Relaxed structures from a DFT study of interstitial H in amorphous In-Si oxide (In:Si = 14:1)

They can include metastable forms and reference structures, such as a clean host or a free molecule. Learned potentials proposed many of the starting structures, and made any amorphous part.

A periodic cell (HIn56O92Si4, charge +1), relaxed in HSE06:
153
Lattice="12.5791 0 0 0 12.5791 0 0 0 12.5791" pbc="T T T"
O 2.875 4.88 0.084
In 2.264 10.537 0.08
O 6.091 8.905 0.23
O 0.318 9.819 0.201
O 7.544 6.597 0.318
In 0.172 1.056 0.625
O 10.658 1.674 0.733
In 7.627 0.503 0.77
In 9.671 3.56 0.872
O 11.947 4.492 0.906
O 5.425 0.195 0.954
In 3.64 1.467 1.014
O 1.731 2.475 1.022
O 7.826 2.57 1.176
H 8.509 5.744 1.171
O 7.391 10.812 1.214
O 3.596 7.036 1.34
O 9.464 5.563 1.398
O 11.051 7.8 1.402
O 4.568 3.378 1.546
In 0.08 6.468 1.566
In 5.226 10.689 1.574
O 10.56 10.894 1.574
In 6.394 7.379 1.808
O 3.127 10.218 1.921
In 12.151 9.619 2.212
In 6.486 3.5 2.436
O 12.454 1.51 2.652
O 1.416 5.163 2.693
O 8.214 8.173 2.69
O 8.487 0.055 2.815
In 10.386 0.934 2.768
In 3.491 4.923 2.815
O 5.517 5.627 2.827
O 0.982 8.053 2.788
O 5.241 8.786 2.791
In 8.907 10.312 2.839
O 3.053 0.792 2.86
In 11.965 3.864 2.985
In 3.113 8.287 2.985
O 10.038 3.017 3.104
In 9.934 7.223 3.311
O 0.788 11.154 3.256
O 11.565 5.94 3.462
O 5.252 11.441 3.643
In 3.062 11.52 3.583
In 1.662 2.04 3.662
O 7.748 4.62 3.746
O 10.668 9.275 3.774
O 6.23 2.028 3.924
In 6.899 0.07 4.399
O 3.213 3.384 4.407
In 0.818 6.461 4.447
O 11.23 12.408 4.428
O 2.967 6.625 4.466
O 3.298 9.737 4.622
O 7.681 10.504 4.605
Si 0.164 11.855 4.572
O 0.441 3.395 4.702
In 5.721 9.552 4.686
In 6.456 5.838 4.794
In 8.82 3.356 4.971
O 1.335 0.347 5.078
O 5.563 7.589 5.408
O 9.73 7.475 5.52
In 5.022 2.509 5.57
O 0.391 8.137 5.673
In 11.07 9.132 5.833
O 0.106 10.775 5.795
O 10.352 2.279 5.876
O 9.954 4.908 5.882
O 8.383 0.215 6.038
O 5.122 4.656 5.981
In 1.854 9.694 6.023
In 2.169 3.906 6.244
O 5.635 0.516 6.256
O 0.326 5.499 6.305
In 10.47 0.329 6.368
O 7.307 3.058 6.42
In 3.951 6.71 6.44
In 11.634 3.782 6.492
Si 9.326 6.26 6.538
O 7.715 6.031 6.55
O 5.946 10.001 6.725
In 8.047 10.657 6.797
O 10.149 10.809 6.792
O 3.398 2.217 7.005
In 1.593 0.667 7.225
O 0.754 2.716 7.247
O 2.724 11.318 7.304
O 2.545 8.322 7.388
O 2.62 5.495 7.499
In 7.342 1.298 7.557
In 0.554 7.15 7.58
In 6.408 4.629 7.728
In 4.984 11.582 7.725
O 12.075 0.179 7.784
O 9.963 6.473 8.024
O 11.582 8.761 7.977
O 8.213 8.92 8.044
O 5.256 6.489 8.102
In 6.221 8.331 8.213
O 7.145 11.894 8.345
In 11.559 10.853 8.492
O 11.232 3.831 8.609
O 6.098 2.579 8.763
In 2.595 9.771 8.951
In 3.996 2.131 9.137
O 4.661 9.69 9.088
O 1.865 1.35 9.247
In 0.411 2.999 9.294
O 7.763 4.698 9.326
In 9.815 8.347 9.277
O 4.404 0.089 9.371
O 8.958 1.347 9.414
O 1.205 7.221 9.499
In 9.828 4.891 9.562
In 2.777 5.729 9.582
O 0.81 10.732 9.553
O 9.959 10.665 9.823
O 4.006 4.091 9.859
In 8.235 11.995 10.115
O 6.415 7.868 10.265
O 1.2 4.541 10.362
In 1.014 0.014 10.514
In 7.481 2.807 10.462
O 9.264 6.602 10.647
In 7.103 6.087 10.917
O 2.514 9.224 11.006
In 0.539 8.388 11.113
O 11.077 8.542 11.069
In 4.766 8.889 11.067
In 10.368 1.415 11.158
O 12.475 2.206 11.195
O 3.765 6.844 11.238
O 6.835 10.774 11.154
O 6.945 0.973 11.294
O 9.493 3.424 11.275
In 5.157 12.501 11.302
O 4.058 1.818 11.547
O 11.802 12.349 11.518
O 6.473 4.254 11.665
In 4.529 3.824 11.893
In 10.611 10.64 12.006
O 9.17 12.349 11.994
O 4.309 10.758 12.108
O 8.809 9.287 12.206
In 0.978 3.886 12.287
Si 7.343 9.894 12.405
O 1.882 12.559 12.434
O 1.305 6.9 12.472
In 9.616 7.383 12.547
Si 2.898 6.506 12.574

A periodic cell (HIn56O92Si4, charge +1), relaxed in r2SCAN:
153
Lattice="12.5791 0 0 0 12.5791 0 0 0 12.5791" pbc="T T T"
In 2.334 10.48 0.018
O 7.535 6.432 0.194
O 6.237 8.887 0.246
O 0.341 9.81 0.151
In 8.331 4.387 0.354
O 12.145 4.826 0.448
In 7.62 0.576 0.882
O 5.441 0.186 0.973
In 0.217 0.639 0.955
In 3.557 1.391 1.026
O 11.099 2.008 1.228
O 1.534 2.359 1.16
O 3.815 7.089 1.266
O 7.685 2.691 1.379
O 9.713 5.465 1.383
In 0.213 6.543 1.435
O 11.071 7.852 1.405
O 7.524 10.817 1.357
O 4.445 3.341 1.532
In 5.288 10.66 1.598
O 10.741 10.969 1.575
In 6.26 7.24 1.675
O 3.161 10.255 1.91
In 11.234 4.109 2.226
In 12.203 9.576 2.236
H 8.808 2.887 2.498
O 1.466 5.227 2.611
In 6.203 3.455 2.673
O 1.057 8.047 2.735
O 5.297 8.763 2.789
O 8.579 0.275 2.917
O 2.984 0.833 2.908
In 3.444 4.953 2.941
O 5.442 5.579 2.853
O 0.056 0.487 2.99
In 3.167 8.318 2.967
In 9.175 10.767 2.985
O 9.531 3.057 3.172
O 7.835 7.405 3.157
In 10.616 1.276 3.315
O 11.547 5.955 3.347
In 9.896 7.21 3.269
In 1.448 2.169 3.494
O 0.905 10.782 3.521
O 5.275 11.447 3.64
In 3.07 11.549 3.63
O 10.579 9.28 3.753
O 12.188 3.083 3.882
O 7.502 4.468 3.93
O 6.003 1.884 3.984
In 0.807 6.412 4.316
O 2.934 3.389 4.412
In 6.901 0.037 4.458
O 2.999 6.669 4.458
Si 0.134 11.914 4.455
In 6.751 6.236 4.594
O 7.757 10.528 4.586
O 11.055 12.189 4.569
In 5.747 9.576 4.672
O 3.383 9.729 4.652
O 1.307 0.365 5.096
In 8.629 3.337 5.18
O 9.784 7.455 5.525
O 5.605 7.649 5.544
O 10.305 2.134 5.605
O 0.352 8.052 5.628
In 4.968 2.402 5.703
O 9.932 4.859 5.832
In 11.086 9.164 5.844
In 1.776 9.701 5.907
O 0.059 10.843 5.868
In 11.688 3.695 6.036
O 8.359 0.191 6.108
O 4.747 4.543 6.129
O 0.486 5.3 6.074
O 5.605 0.407 6.317
In 2.379 3.946 6.393
In 3.944 6.726 6.424
In 10.444 0.304 6.529
O 7.087 2.982 6.485
O 7.725 5.997 6.523
Si 9.347 6.235 6.511
O 6.008 10.027 6.701
In 8.061 10.652 6.866
O 10.143 10.788 6.929
O 0.744 2.676 6.95
O 3.377 2.139 7.104
In 1.595 0.621 7.175
O 2.733 11.318 7.286
O 2.494 8.379 7.355
In 0.674 7.05 7.509
In 7.256 1.187 7.632
O 2.518 5.651 7.577
In 6.225 4.614 7.686
In 4.983 11.536 7.802
O 12.045 0.258 7.92
O 10.007 6.42 7.99
O 11.645 8.747 7.998
O 8.287 8.838 7.996
O 5.231 6.495 8.143
In 6.247 8.324 8.086
O 11.152 3.762 8.313
In 11.61 10.843 8.534
O 7.128 11.78 8.49
O 5.956 2.495 8.767
In 2.594 9.86 8.899
O 4.686 9.673 9.021
In 0.27 2.925 9.067
O 1.807 1.364 9.199
O 8.772 1.404 9.164
O 7.702 4.684 9.204
In 9.878 8.256 9.235
In 3.901 2.106 9.258
In 9.819 4.794 9.421
O 4.323 0.023 9.465
O 1.135 7.073 9.515
In 2.814 5.704 9.647
O 0.803 10.789 9.674
O 4.191 4.152 9.87
O 10.053 10.774 9.981
O 1.366 4.268 10.195
O 6.543 7.996 10.178
In 8.367 12.129 10.204
In 7.455 2.742 10.263
In 0.927 0.147 10.593
O 9.265 6.484 10.599
In 7.057 6.139 10.686
O 2.588 9.214 10.912
O 12.412 2.194 11.038
In 0.584 8.402 11.016
O 11.094 8.446 11.035
In 4.86 8.914 11.012
O 3.952 6.852 11.203
O 9.353 3.445 11.252
O 7.045 10.851 11.309
In 5.218 12.488 11.331
O 6.956 1.042 11.365
O 4.006 1.839 11.571
O 6.58 4.228 11.64
In 10.499 1.689 11.779
O 11.858 12.384 11.826
In 4.58 3.816 11.938
In 10.738 10.565 12.052
O 4.413 10.698 12.111
O 9.249 0.059 12.158
In 1.04 3.715 12.172
O 8.945 9.218 12.387
O 2.883 4.918 12.546
Si 3.041 6.549 12.533
O 1.52 7.113 12.452
In 9.738 7.222 12.512
Si 7.501 9.903 12.532
O 1.999 12.537 12.465

A periodic cell (HIn56O92Si4, charge +1), relaxed in HSE06:
153
Lattice="12.5791 0 0 0 12.5791 0 0 0 12.5791" pbc="T T T"
In 2.323 10.479 0.017
O 0.339 9.795 0.142
O 7.531 6.421 0.193
O 6.239 8.89 0.246
In 8.312 4.374 0.353
O 12.169 4.826 0.487
In 7.603 0.584 0.881
O 5.438 0.167 0.981
In 0.23 0.666 0.961
In 3.561 1.394 1.041
O 11.104 2.028 1.239
O 1.543 2.362 1.152
O 3.81 7.105 1.246
O 9.714 5.442 1.346
O 7.664 2.696 1.391
O 11.071 7.839 1.395
O 7.527 10.806 1.358
O 4.446 3.331 1.543
In 0.221 6.551 1.452
In 5.298 10.645 1.591
O 10.714 10.925 1.562
In 6.265 7.244 1.669
O 3.178 10.235 1.888
In 11.225 4.124 2.235
In 12.199 9.575 2.223
H 8.802 2.898 2.507
O 1.497 5.274 2.618
In 6.186 3.425 2.696
O 1.055 8.061 2.743
O 5.447 5.574 2.832
O 5.303 8.76 2.784
O 8.568 0.273 2.918
O 2.955 0.818 2.899
O 0.041 0.525 2.983
In 3.454 4.956 2.966
In 3.17 8.309 2.963
In 9.17 10.776 2.984
O 7.867 7.372 3.128
O 9.525 3.063 3.172
In 10.609 1.29 3.305
O 11.555 5.971 3.342
In 9.923 7.239 3.272
O 0.904 10.834 3.439
In 1.444 2.169 3.511
O 5.273 11.431 3.641
In 3.071 11.53 3.586
O 10.58 9.284 3.753
O 12.197 3.111 3.88
O 5.97 1.862 4.01
O 7.461 4.426 3.964
In 0.817 6.413 4.324
O 2.902 3.412 4.414
Si 0.137 11.925 4.417
In 6.896 0.028 4.468
O 3.008 6.675 4.47
O 11.053 12.187 4.529
In 6.784 6.238 4.558
O 3.36 9.734 4.632
O 7.751 10.53 4.586
In 5.746 9.574 4.672
O 1.273 0.385 5.097
In 8.655 3.349 5.189
O 9.816 7.453 5.528
O 5.605 7.631 5.47
O 10.319 2.132 5.594
O 0.373 8.048 5.641
In 4.998 2.386 5.753
O 9.971 4.854 5.824
In 11.113 9.167 5.838
O 0.073 10.823 5.79
In 1.793 9.711 5.923
In 11.713 3.687 6.034
O 8.362 0.179 6.116
O 4.758 4.509 6.148
O 0.51 5.301 6.08
O 5.626 0.398 6.343
In 2.394 3.946 6.404
In 3.993 6.698 6.408
In 10.449 0.28 6.475
O 7.127 2.968 6.495
O 7.761 5.976 6.476
Si 9.376 6.226 6.496
O 6.017 10.005 6.711
In 8.068 10.644 6.877
O 10.145 10.774 6.907
O 0.755 2.696 6.976
O 3.373 2.133 7.103
In 1.576 0.623 7.176
O 2.736 11.335 7.287
O 2.485 8.414 7.386
In 0.721 7.059 7.501
In 7.273 1.18 7.644
In 6.281 4.624 7.65
O 2.559 5.662 7.58
In 5.005 11.533 7.816
O 12.033 0.231 7.858
O 10 6.401 7.987
O 11.641 8.77 7.996
O 8.29 8.851 8.047
O 5.309 6.506 8.076
In 6.255 8.353 8.135
O 11.144 3.753 8.333
In 11.586 10.854 8.547
O 7.147 11.773 8.492
O 5.951 2.513 8.751
In 2.587 9.904 8.905
O 4.678 9.689 9.039
In 0.259 2.925 9.082
O 1.787 1.36 9.204
O 8.733 1.416 9.187
In 3.902 2.097 9.248
O 7.701 4.689 9.213
In 9.906 8.217 9.212
In 9.809 4.776 9.427
O 4.349 0.036 9.463
O 1.102 7.046 9.51
O 0.8 10.845 9.648
In 2.764 5.675 9.665
O 4.123 4.119 9.897
O 10.075 10.855 10.011
O 1.313 4.273 10.22
O 6.487 7.963 10.202
In 8.362 12.148 10.224
In 7.425 2.741 10.267
In 0.911 0.158 10.614
O 9.279 6.475 10.601
In 7.078 6.135 10.694
O 2.553 9.232 10.9
O 12.395 2.19 11.045
In 0.579 8.376 11.016
O 11.095 8.461 11.006
In 4.827 8.906 11.021
O 3.9 6.858 11.183
O 9.329 3.439 11.258
O 7.059 10.86 11.32
In 5.204 12.486 11.342
O 6.925 1.047 11.371
O 4.008 1.824 11.596
O 6.559 4.232 11.634
In 10.495 1.707 11.808
In 4.568 3.801 11.944
O 11.86 12.393 11.868
In 10.75 10.563 12.047
O 4.406 10.69 12.101
O 9.228 0.113 12.17
In 1.031 3.717 12.188
O 8.943 9.207 12.377
O 2.886 4.916 12.547
Si 3.028 6.545 12.531
O 1.505 7.1 12.453
In 9.727 7.215 12.516
Si 7.507 9.901 12.532
O 1.99 12.527 12.467

A periodic cell (HIn56O92Si4, charge -1), relaxed in r2SCAN:
153
Lattice="12.5791 0 0 0 12.5791 0 0 0 12.5791" pbc="T T T"
Si 3.006 6.495 0.015
In 2.348 10.473 0.014
O 2.928 4.86 0.082
In 9.516 7.352 0.216
O 6.228 8.783 0.178
O 0.391 9.828 0.187
O 7.543 6.327 0.311
In 8.457 4.298 0.473
O 12.077 4.652 0.687
In 7.569 0.511 0.799
O 5.386 0.138 0.943
In 0.28 0.653 0.924
In 3.591 1.391 1.046
O 11.078 1.869 1.132
O 7.429 10.801 1.139
O 1.577 2.353 1.201
O 7.642 2.577 1.249
O 3.712 7.057 1.338
O 11.204 7.843 1.286
In 0.172 6.46 1.493
O 4.517 3.293 1.551
In 5.285 10.601 1.573
O 10.659 10.941 1.56
O 9.657 5.44 1.671
In 6.558 7.292 1.904
O 3.178 10.222 1.912
O 8.545 8.289 2.113
In 12.21 9.567 2.223
In 11.171 4.029 2.545
In 6.334 3.386 2.647
O 1.515 5.233 2.655
O 8.427 0 2.785
O 5.488 5.532 2.843
O 1.056 8.036 2.758
O 5.34 8.732 2.806
In 8.969 10.346 2.779
O 2.98 0.832 2.924
In 10.362 0.866 2.881
In 3.499 4.935 2.86
O 0.032 0.559 2.961
In 3.158 8.289 2.979
O 9.772 2.747 3.424
O 11.564 6.01 3.427
In 9.892 7.22 3.35
In 1.458 2.185 3.547
O 0.903 10.859 3.475
O 5.27 11.401 3.619
In 3.075 11.537 3.608
H 7.492 7.055 3.743
O 10.671 9.265 3.765
O 5.997 1.835 3.95
O 7.59 4.418 3.921
O 12.439 3.325 4.167
O 3.046 3.396 4.439
In 0.841 6.419 4.355
Si 0.129 11.998 4.415
In 6.893 12.565 4.42
O 3.018 6.68 4.504
O 7.723 10.407 4.563
O 11.065 12.298 4.556
In 5.703 9.537 4.718
O 3.369 9.72 4.652
In 6.47 5.922 4.829
O 1.298 0.433 5.095
In 8.74 3.267 5.159
O 9.68 7.533 5.553
O 0.355 8.089 5.64
In 5.008 2.461 5.663
O 5.577 7.668 5.701
In 11.093 9.208 5.834
O 0.065 10.9 5.823
O 9.903 4.96 5.852
In 1.759 9.728 5.912
O 8.367 0.192 6.002
O 5.005 4.711 5.989
In 11.661 3.783 6.198
O 0.469 5.391 6.168
O 5.608 0.446 6.306
O 10.2 2.321 6.326
In 2.292 3.948 6.338
O 7.1 3.017 6.45
In 10.481 0.336 6.487
In 3.878 6.773 6.496
Si 9.284 6.297 6.562
O 7.671 6.041 6.662
O 6.006 10.059 6.713
In 8.07 10.659 6.816
O 10.15 10.831 6.909
O 0.747 2.701 7.045
O 3.447 2.278 7.104
In 1.565 0.632 7.192
O 2.737 11.338 7.263
O 2.463 8.386 7.372
In 7.339 1.245 7.571
O 2.562 5.564 7.593
In 0.604 7.092 7.552
In 6.252 4.611 7.781
In 5.009 11.571 7.781
O 12.093 0.243 7.927
O 9.945 6.524 8.043
In 6.247 8.268 8.043
O 11.637 8.776 7.979
O 8.257 8.901 8.033
O 5.149 6.46 8.235
O 7.152 11.848 8.408
O 11.357 4.092 8.484
In 11.631 10.854 8.53
O 6.018 2.533 8.767
In 2.61 9.879 8.903
O 4.687 9.654 9.015
In 0.373 3.022 9.148
O 1.867 1.406 9.197
O 8.795 1.426 9.199
In 3.955 2.136 9.252
O 7.767 4.708 9.276
In 9.832 8.361 9.316
O 4.317 0.033 9.437
In 9.867 4.928 9.534
O 1.16 7.054 9.523
In 2.884 5.716 9.649
O 0.856 10.841 9.64
O 4.257 4.159 9.905
O 10.029 10.827 9.897
O 6.535 7.927 10.155
In 8.327 12.12 10.15
In 7.5 2.749 10.303
O 1.463 4.3 10.338
In 0.965 0.171 10.565
In 7.109 6.126 10.795
O 9.308 6.575 10.765
O 2.573 9.176 10.908
O 11.168 8.646 10.958
In 4.837 8.837 10.993
O 12.46 2.193 11.054
In 0.595 8.353 11.068
O 6.908 10.809 11.135
O 6.93 0.989 11.306
O 9.41 3.453 11.294
O 3.922 6.813 11.269
In 5.177 12.448 11.31
O 4.029 1.835 11.567
In 10.511 1.636 11.694
O 6.64 4.204 11.684
O 11.893 12.365 11.787
In 4.634 3.801 11.972
In 10.72 10.59 11.998
O 9.243 0.004 12.088
O 8.878 9.274 12.059
O 4.402 10.641 12.094
In 1.028 3.737 12.281
Si 7.408 9.858 12.343
O 1.455 6.97 12.442
O 2.04 12.54 12.441

A periodic cell (HIn56O92Si4, charge -1), relaxed in HSE06:
153
Lattice="12.5791 0 0 0 12.5791 0 0 0 12.5791" pbc="T T T"
Si 2.989 6.491 0.011
In 2.35 10.469 0.019
O 2.921 4.859 0.073
In 9.498 7.343 0.237
O 6.228 8.797 0.183
O 0.413 9.801 0.184
O 7.542 6.324 0.315
In 8.442 4.29 0.487
O 12.096 4.646 0.732
In 7.558 0.517 0.798
In 0.281 0.653 0.943
O 5.385 0.124 0.951
In 3.59 1.389 1.062
O 11.078 1.855 1.145
O 7.436 10.8 1.143
O 1.577 2.342 1.196
O 7.607 2.583 1.252
O 3.697 7.082 1.314
O 11.213 7.828 1.253
In 0.183 6.466 1.504
O 10.646 10.888 1.531
O 4.503 3.287 1.563
In 5.297 10.59 1.569
O 9.65 5.432 1.662
In 6.563 7.295 1.907
O 3.2 10.207 1.899
O 8.556 8.287 2.123
In 12.21 9.559 2.202
In 11.175 4.057 2.566
In 6.307 3.358 2.663
O 1.536 5.272 2.664
O 8.433 0.01 2.783
O 5.473 5.527 2.835
O 1.057 8.045 2.765
O 5.344 8.729 2.8
In 8.974 10.349 2.771
O 2.96 0.82 2.924
In 10.353 0.898 2.895
In 3.497 4.927 2.903
O 0.022 0.593 2.97
In 3.16 8.277 2.978
O 9.777 2.776 3.415
O 11.572 6.032 3.425
In 9.911 7.241 3.35
O 0.9 10.9 3.404
In 1.456 2.179 3.574
O 5.274 11.389 3.622
In 3.078 11.52 3.571
H 7.515 7.017 3.7
O 10.679 9.264 3.756
O 7.556 4.378 3.929
O 5.973 1.816 3.973
O 12.454 3.349 4.168
In 0.848 6.419 4.367
Si 0.131 12.003 4.383
In 6.894 12.558 4.423
O 3.018 3.41 4.456
O 3.015 6.688 4.523
O 11.061 12.283 4.524
O 3.352 9.729 4.634
O 7.723 10.412 4.559
In 5.713 9.535 4.712
In 6.475 5.917 4.801
O 1.271 0.443 5.104
In 8.762 3.287 5.159
O 9.713 7.527 5.547
O 5.572 7.655 5.625
O 0.375 8.09 5.647
In 5.038 2.459 5.699
O 9.952 4.953 5.837
In 11.119 9.217 5.817
O 0.083 10.879 5.757
In 1.778 9.732 5.92
O 8.361 0.178 6.011
O 5.039 4.694 5.979
In 11.688 3.769 6.203
O 0.495 5.396 6.189
O 5.622 0.444 6.332
O 10.233 2.302 6.268
In 10.476 0.317 6.445
In 2.311 3.955 6.368
O 7.139 3 6.452
Si 9.319 6.284 6.54
In 3.921 6.767 6.498
O 7.715 6.009 6.605
O 6.015 10.037 6.723
In 8.076 10.652 6.824
O 10.152 10.817 6.888
O 3.463 2.293 7.106
O 0.765 2.714 7.073
In 1.532 0.616 7.2
O 2.74 11.348 7.267
O 2.468 8.408 7.387
In 0.632 7.115 7.542
In 7.339 1.241 7.58
O 2.614 5.575 7.61
In 6.322 4.628 7.738
In 5.029 11.568 7.79
O 12.072 0.216 7.869
O 9.952 6.502 8.033
O 11.637 8.792 7.959
In 6.258 8.305 8.101
O 8.265 8.906 8.069
O 5.25 6.474 8.169
O 7.165 11.839 8.407
O 11.317 4.034 8.5
In 11.608 10.858 8.543
O 6.012 2.583 8.755
In 2.608 9.906 8.904
O 4.683 9.668 9.034
O 1.849 1.39 9.203
O 8.747 1.445 9.201
In 3.957 2.135 9.237
In 0.345 2.998 9.165
O 7.775 4.724 9.289
In 9.864 8.322 9.285
O 4.357 0.057 9.432
In 9.864 4.917 9.543
O 1.119 7.045 9.518
O 0.859 10.89 9.602
In 2.792 5.678 9.686
O 4.154 4.127 9.944
O 10.035 10.913 9.912
O 6.493 7.909 10.191
In 8.316 12.147 10.16
In 7.475 2.76 10.307
O 1.358 4.312 10.366
In 0.959 0.171 10.595
In 7.128 6.128 10.803
O 9.33 6.574 10.768
O 11.188 8.711 10.889
O 2.55 9.196 10.894
In 4.809 8.832 11.008
O 12.44 2.171 11.061
In 0.592 8.345 11.076
O 6.923 10.825 11.148
O 3.868 6.819 11.246
O 6.91 1.001 11.311
O 9.388 3.445 11.315
In 5.169 12.454 11.321
O 4.03 1.817 11.596
In 10.507 1.643 11.728
O 6.611 4.218 11.675
O 11.9 12.357 11.826
In 4.617 3.786 11.981
In 10.709 10.597 11.982
O 9.225 0.043 12.094
O 8.877 9.261 12.061
O 4.398 10.64 12.085
In 1.013 3.727 12.306
Si 7.414 9.861 12.345
O 1.435 6.952 12.435
O 2.028 12.525 12.454

A periodic cell (HIn56O92Si4, charge -1), relaxed in r2SCAN:
153
Lattice="12.5791 0 0 0 12.5791 0 0 0 12.5791" pbc="T T T"
Si 3.043 6.521 0.001
O 3.006 4.885 0.111
In 2.342 10.442 0.085
In 9.55 7.252 0.159
O 6.19 8.77 0.157
O 0.393 9.761 0.223
O 7.542 6.307 0.27
In 8.511 4.252 0.381
O 12.139 4.643 0.733
In 7.613 0.502 0.763
In 0.312 0.828 0.866
O 5.432 0.145 0.972
O 10.994 1.874 1.066
In 3.654 1.4 1.164
O 7.661 2.58 1.216
O 7.421 10.741 1.169
O 3.813 7.145 1.265
O 1.708 2.42 1.396
O 11.123 7.819 1.363
In 0.176 6.472 1.509
O 4.6 3.339 1.613
O 9.695 5.408 1.575
In 5.284 10.617 1.591
O 10.574 10.884 1.572
In 6.394 7.278 1.744
O 3.197 10.199 1.952
In 12.186 9.581 2.229
In 11.177 3.985 2.537
O 8.298 8.1 2.453
In 6.464 3.45 2.648
O 1.587 5.287 2.644
In 10.343 0.839 2.811
O 1.049 8.039 2.768
O 5.34 8.729 2.808
In 8.914 10.265 2.809
O 8.4 12.568 2.757
O 0.016 0.583 2.916
In 3.532 4.864 2.918
O 5.522 5.604 2.877
In 3.166 8.262 2.992
O 3.094 0.855 3.074
In 9.953 7.186 3.324
O 9.74 2.727 3.411
O 11.592 5.958 3.423
O 0.898 10.886 3.412
In 1.463 2.159 3.603
O 5.272 11.406 3.629
In 3.06 11.521 3.631
O 10.655 9.245 3.757
O 7.722 4.619 3.872
O 6.084 1.923 3.959
O 12.441 3.325 4.19
In 6.893 0.01 4.381
In 0.861 6.394 4.365
Si 0.103 11.996 4.367
O 3.045 3.394 4.504
O 3.033 6.674 4.522
O 11.037 12.283 4.499
O 7.707 10.415 4.586
In 5.703 9.545 4.705
O 3.355 9.706 4.667
In 6.411 5.852 4.87
O 1.254 0.42 5.09
In 8.757 3.303 5.152
O 9.655 7.526 5.517
In 4.938 2.44 5.623
O 5.604 7.622 5.555
O 0.331 8.058 5.648
O 0.036 10.859 5.742
In 11.072 9.203 5.83
O 9.947 4.961 5.855
In 1.732 9.713 5.913
O 8.332 0.19 5.979
O 4.978 4.679 5.989
O 0.506 5.372 6.176
O 5.561 0.439 6.27
O 10.188 2.324 6.335
In 11.68 3.763 6.25
In 10.45 0.326 6.429
O 7.096 3.034 6.398
In 2.261 3.936 6.429
Si 9.291 6.294 6.534
In 3.892 6.799 6.506
O 7.682 6.013 6.603
O 5.957 10.012 6.718
In 8.04 10.655 6.805
O 10.121 10.823 6.891
O 3.417 2.24 7.11
O 0.725 2.683 7.133
In 1.53 0.628 7.197
O 2.711 11.322 7.27
O 2.461 8.37 7.359
In 7.266 1.237 7.519
O 2.599 5.58 7.628
In 0.583 7.07 7.556
O 12.076 0.18 7.81
In 6.254 4.59 7.756
In 4.961 11.56 7.775
O 9.924 6.542 8.02
O 11.63 8.786 7.983
O 8.254 8.906 8.029
In 6.257 8.307 8.099
O 5.232 6.482 8.16
O 7.088 11.818 8.381
O 11.453 4.212 8.484
In 11.604 10.87 8.538
O 5.965 2.563 8.735
In 2.574 9.843 8.907
O 4.656 9.658 9.029
O 8.683 1.392 9.102
O 1.815 1.356 9.222
O 7.767 4.702 9.234
In 3.903 2.129 9.253
In 0.197 2.857 9.315
In 9.842 8.367 9.305
O 4.301 0.042 9.454
In 9.87 4.912 9.486
O 1.131 7.094 9.528
O 0.839 10.812 9.647
H 11.139 1.756 9.744
In 2.735 5.648 9.703
O 4.154 4.128 9.944
O 9.982 10.76 9.886
In 8.294 12.108 10.114
O 6.518 7.934 10.185
In 7.498 2.729 10.252
O 1.301 4.286 10.373
In 1.095 0.094 10.672
In 7.108 6.111 10.75
O 9.298 6.554 10.722
O 2.562 9.19 10.94
O 11.132 8.604 11.012
In 4.799 8.844 10.998
In 0.577 8.366 11.093
O 9.42 3.439 11.217
O 3.896 6.809 11.212
O 6.934 10.781 11.15
O 6.92 0.978 11.29
In 5.147 12.468 11.342
In 10.63 1.578 11.539
O 0.301 2.044 11.51
O 4.017 1.821 11.648
O 6.646 4.186 11.634
O 11.936 12.282 11.794
In 4.665 3.772 11.983
In 10.668 10.599 12.01
O 9.259 12.559 12.032
O 4.401 10.651 12.119
O 8.866 9.198 12.177
In 1.155 3.766 12.392
Si 7.4 9.824 12.359
O 1.478 6.959 12.459
O 2.104 12.508 12.573
